Calculated properties

Crystal  Symmetry  Case  Functional  Remark  Result
LiInSnSb$_{2}$  P$\bar{4}$m2  -  WC  -  volume per atom 32.8 Å³/atom
InGa$_{3}$Al$_{2}$P$_{2}$As$_{4}$  P1  -  DFT (r2SCAN)  -  relative energy vs. the P1 ordering with 50% heteroatomic pairs 1.566 meV/atom
rock-salt VO  Fm-3m  -  RPBE  not the ground state  magnetic moment per atom 1.30 μ_B/atom
IrCu$_{2}$Al$_{6}$  P2/m  under 16 GPa  DFT (r2SCAN)  -  d$_{max}$ from Al to its first coordination shell 2.870 angstrom; change in cell volume -10.33 %